With DFT-r2SCAN, we obtain for a (102)-oriented orthorhombic GeSeS2 surface (space group #19) a surface formation energy of 0.29 J m⁻². With r2SCAN+U, we obtain for orthorhombic ZnWO3 (space group #70) a calculated minimum vertical gap between the valence and conduction bands of 1.81 eV.